Calculated properties

crystal & case & theory & remark & result \\
\hline
initially bare amorphous HfO2, after replacing 2.5 O per nm² by S & reaction O(surface) + H2S(g) → S(surface) + H2O(g), 1.20 nm² cell & r²SCAN+rVV10 & not checked against measurements; a rebuilt layer, which a real surface needn't reach; one patch of a glass that a learned potential made & average reaction energy from zero to this coverage -0.16 eV; mean reaction energy between 0.8 nm⁻² and this coverage -0.02 eV \\
silicon (110) surface, fully hydrogen-terminated with one H per top Si atom, after adsorbing 6.4 H per nm² & reaction 1/2 H2(g) → H(surface), 1.25 nm² supercell & RPBE//r²SCAN+rVV10 & r2SCAN+rVV10 missed its lab check on metals; a rebuilt layer, which a real surface needn't reach & average reaction energy from zero to this coverage 0.09 eV; mean reaction energy between 4.8 nm⁻² and this coverage -0.04 eV \\
I adsorbed on clean Cu(111), coverage 4.6 nm⁻² & reaction I(g) → I(surface), 0.66 nm² supercell & rev-vdW-DF2//r²SCAN+rVV10 & r2SCAN+rVV10 missed its lab check & average reaction energy from zero to this coverage -2.84 eV \\
initially bare ZrO$_{2}$($\bar{1}$11) (monoclinic phase), 5.3 O/nm² exchanged, 2 F in for every O out & reaction O(surface) + F2(g) → 2 F(surface) + 1/2 O2(g), 1.33 nm² supercell & RPBE//r²SCAN+rVV10 & not checked against measurements & average reaction energy from zero to this coverage -4.51 eV \\